DFT results

formula, case, method, remark, result
N on O's site in amorphous In-Ga-Zn oxide (In:Ga:Zn = 3:1:2), "at an O site originally bonded to In at 2.07 Å, In at 2.13 Å, In at 2.15 Å, Fermi level at the conduction band minimum, against ½N2 and ½O2", DFT-HSE06, "a learned potential made the glass; not checked against measurements, and a related check on crystals missed; a single hole may be bound too weakly; one site in one model", formation energy of the defect in the 0 charge state 4.59 eV
adsorbed CH2C(O)CHC(CH)O on Mo(111), -, optB88-vdW//rev-vdW-DF2, the same calculation in rev-vdW-DF2 missed its lab check, "formation energy (gas-phase references: CH4, H2O, H2) 3.15 eV"
"substitutional silicon defect (Si_C) near the SiO2-on-SiC interface (4H polytype, (11-20) plane)", "2.0 Å into the 4H-SiC from interface 2, at a site bonded to 4 Si, Fermi level at the VBM of 4H-SiC, against Si and graphite", HISS, one site in one model; includes a wider rearrangement of the stack; not converged with the cell's size; its depth differs with its charge; not checked against measurements, "formation energy, charge state +2 0.29 eV"
Ti(N(CH3)2)3Cp adsorbed on Si/Ti-terminated C54-TiSi2(131) (axes a < b < c), -, r2SCAN+rVV10//rev-vdW-DF2, "the same calculation in rev-vdW-DF2 missed its lab check; some starts fell apart, so it may be short-lived", "formation energy referenced to the free CpTi(N(CH3)2)3 molecule -2.11 eV; formation energy relative to Ti(s), CH4(g), NH3(g) and H2(g) 8.56 eV"